{"formula": "Ru(acac)3 on the Al-covered Ru(0001) surface (Al coverage 13.2 nm⁻²)", "case": "1.59 nm² cell, acac: acetylacetonate", "xc": "r²SCAN+rVV10//rev-vdW-DF2", "remark": "the same calculation in rev-vdW-DF2 missed its lab check on clean surfaces; the search may have missed a lower arrangement of the layer; it binds differently on the clean surface", "change in adsorption energy from the clean surface (positive if weaker) [eV]": 3.11}